DFT results

compound & symmetry & method & k_film(248 nm) & optical constant n of the film at a wavelength of 248 nm \\
\hline
CsAlTe₂ & C2/c, no. 15 & r2SCAN+rVV10 with the gap of HSE06, with independent particles & 1.46 & 2.97 \\
Cu2Pd3O8 & C2/m & r2SCAN+U with the gap of HSE06, with independent particles & 2.23 & 2.27 \\
CaLaAgSeS₂ & Pnma, no. 62 & r2SCAN with the gap of HSE06, with independent particles & 1.29 & 2.84 \\
Na₁₆In₄SiTe₁₂ & I23, no. 197 & r2SCAN with the gap of HSE06, with independent particles & 1.67 & 2.58 \\
Pt2P2HS2Cl & Pc & r2SCAN with the gap of HSE06, with independent particles & 1.45 & 2.82 \\
Sr2Ir2O7 & Fd-3m & r2SCAN, with independent particles & 0.95 & 1.68 \\
Mg₂CdTe₃ & P4₂/mmc, no. 131 & r2SCAN with the gap of HSE06, with independent particles & 1.35 & 2.70 \\
Cu₃Co₂AlO₆ & P3̄m1, no. 164 & r2SCAN+U with the gap of HSE06, with independent particles & 1.59 & 2.77 \\
Hg2MnTe3 & Imm2 & r2SCAN with the gap of HSE06, with independent particles & 1.27 & 2.18 \\
Li₂YAg₂Te₄ & P3̄m1, no. 164 & r2SCAN+D4, with independent particles & 2.02 & 2.92 \\
Co3RuB5 & Cm & r2SCAN, with independent particles & 2.21 & 2.39 \\
Zr2TiN4 & Pnma & r2SCAN with the gap of HSE06, with independent particles & 1.52 & 2.97 \\